DFT results

[r²SCAN] tetragonal Al5PdY (P4/mmm), palladium-site indium, 1 in 4: unit-cell parameter a = 4.354 Å, unit-cell parameter c = 6.935 Å, ⟨d⟩ from the doped site to its 8 NNs = 2.711 Å, volume change per atom = 3.173 %
[r²SCAN] Cu2Ti3CrS8 (R-3m) (remark: not the ground state): unit-cell parameter a = 7.007 Å, unit-cell parameter c = 17.42 Å
[PBEsol] TaTi3C4 (Cmmm), Sc substituting for Ti (site 1 of 2), 1 in 12: unit-cell parameter a = 6.152 Å, b = 8.700 Å, unit-cell parameter c = 3.080 Å, ⟨d⟩ from the doped site to its 6 NNs = 2.211 Å, volume change per atom = 1.231 %
[r²SCAN] orthorhombic IrO5W (Amm2): unit-cell parameter a = 3.765 Å, b = 3.915 Å, unit-cell parameter c = 12.34 Å